pristine Ru(0001) vs. AlN(0001) (top Al layer capped with 75% NH₂ and 25% NH₃), initial uptake of (ethylcyclopentadienyl)(pyrrolyl)ruthenium with no inhibitor, precursor at 10 Pa | transition-state theory on optB88-vdW//r²SCAN+rVV10 (no better than guessing on published processes) (remark: r2SCAN+rVV10 missed its lab check on sticking probabilities; first steps on ideal surfaces, not a film's selectivity; this approach missed its lab check on selectivity; uptake on AlN may be too high; uptake on Ru(0001) may be too high) | log10 of the relative uptake rate on Ru(0001) versus AlN at 150 °C: 18.4 | log10 of the relative uptake rate on Ru(0001) versus AlN at 250 °C: 15.7 | log10 of the relative uptake rate on Ru(0001) versus AlN at 350 °C: 13.8